We ran r2SCAN on Hf4GaC2P (space group P-6m2) and found that its L* is 72, its CIELAB a* is 3, its b* coordinate in CIELAB colour space is 2 and its metric chroma C*ab is 3.
We ran r2SCAN on Ta2RhAu (space group Pmmm) and found that its L* is 81, its CIELAB a* is -1, its b* coordinate in CIELAB colour space is 7 and its metric chroma C*ab is 7.
We ran r2SCAN on Mg3Hf2NbN6 (space group C2/m) and found that its L* is 52, its CIELAB a* is 1, its b* coordinate in CIELAB colour space is -15 and its metric chroma C*ab is 15.
When MgAgSn2 (space group P4/mmm) is calculated with r2SCAN, the L* is 89, the CIELAB a* is -5, the b* coordinate in CIELAB colour space is 0.00 and the metric chroma C*ab is 5.
We ran r2SCAN on Sc5CS5 (space group C2/m) and found that its L* is 60, its CIELAB a* is 0.00, its b* coordinate in CIELAB colour space is 2 and its metric chroma C*ab is 2.
When YbNiC2 (space group Amm2) is calculated with r2SCAN, the L* is 67, the CIELAB a* is 2, the b* coordinate in CIELAB colour space is 2 and the metric chroma C*ab is 2.
When Au4GaSn2Sb (space group P2/m) is calculated with r2SCAN, the L* is 92, the CIELAB a* is -1, the b* coordinate in CIELAB colour space is -1 and the metric chroma C*ab is 1.
We ran r2SCAN on Ir2TiGe (space group I4/mmm) and found that its L* is 77, its CIELAB a* is 1, its b* coordinate in CIELAB colour space is -2 and its metric chroma C*ab is 3.